Computed values

formula	system	functional	remark	result
α-Al$_{2}$O$_{3}$	Ni incorporated on the Al sublattice, charge +1, atom: Ni with 6 O at 1.88 to 1.90 Å, part of the defect	r2SCAN ΔSCF	such values missed their lab check, which had only other elements; less sure, as charge may have moved towards the hole	Ni 2p BE shift referenced to the Ni_i defect with charge 0 7.74 eV; final-state component of the Ni 2p CLS (vs. Ni_i with q = 0) -1.55 eV
monoclinic HfO$_{2}$	Ni in an interstitial position, charge 0, atom: Ni with 4 O at 1.87 to 2.31 Å and 5 Hf at 2.59 to 2.75 Å, part of the defect	PBEsol ΔSCF on r2SCAN geometries	such values missed their lab check, which had only other elements; less sure, as charge may have moved towards the hole	Ni 2p BE shift referenced to the Ni_i defect with charge +2 -3.46 eV